| formula | symmetry | method | formation energy per atom [eV per atom] | experimental value |
|---|---|---|---|---|
| Cs2ReCl6 | Fm-3m | r²SCAN+rVV10 | -1.72 | - |
| cubic ordered Mg0.5Zn0.5Ni3N | No. 225 | r2SCAN meta-GGA | -0.18 | - |
| rocksalt cadmium sulfide | - | HSE06 hybrid DFT | -0.64 | CdS (wurtzite, P63mc): formation enthalpy = -144.3 kJ/mol (298 K) |
| hexagonal Ta3VS6 | No. 182 | r²SCAN+rVV10 | -1.38 | - |
| perovskite LaPdO3 | - | r²SCAN+rVV10 | -2.21 | - |
| tetragonal Er5BS4 | No. 87 | r2SCAN meta-GGA | -1.97 | - |
| HfFe6Al6 | Immm | r2SCAN meta-GGA | -0.33 | - |
| cubic BiRhS | No. 198 | r2SCAN meta-GGA | -0.50 | - |
| Sb4Te2S | R-3m | vdW-DF-cx | -0.12 | - |
| tetragonal BeAu2GeSe4 | No. 82 | r2SCAN meta-GGA | -0.26 | - |
| orthorhombic Ba3Al2Sn2 | No. 71 | r²SCAN+rVV10 | -0.65 | - |
| rhombohedral GeSb3Se6 | No. 146 | vdW-DF-cx | -0.13 | - |